Calculated properties

Task: estimate the r2SCAN result for KMn2Fe8GaAs4 (space group P4/m).
Answer: G-modulus 49 GPa and Young's modulus E 124 GPa

Q: What does r2SCAN+rVV10 give for Li6PbZnGa4F24 (space group P312)?
A: The G-modulus is 48 GPa and the Young's modulus E is 122 GPa.

Q: What does r2SCAN give for AlPa2TaN6 (space group P21/c)?
A: The G-modulus is 120 GPa and the Young's modulus E is 309 GPa.

Task: estimate the r2SCAN result for K3Y3AgMg4GaSe3S9 (space group P3).
Answer: G-modulus 23 GPa and Young's modulus E 61 GPa

Task: estimate the r2SCAN result for β-RbNdMo2O8.
Answer: G-modulus 16 GPa and Young's modulus E 40 GPa

Q: What does r2SCAN give for Pt2CuAg (space group R-3m)?
A: The G-modulus is 67 GPa and the Young's modulus E is 181 GPa.

Q: What does r2SCAN+U give for Mg4VO5 (space group I4/m)?
A: The G-modulus is 129 GPa and the Young's modulus E is 309 GPa.

Q: What does r2SCAN give for Hf4Mo4Re3Cu (space group P3m1)?
A: The G-modulus is 72 GPa and the Young's modulus E is 195 GPa.